DFT results

indium arsenide, (110) thin film, thickness ≈ 9 Å, Sb substituted for the outermost As by DFT-PBEsol → ionisation energy 4.47 eV
Ni3Fe (space group I4/mmm), (100) surface, 3.5 Å film by DFT (LDA) → net magnetic moment μ 1.24 μB per atom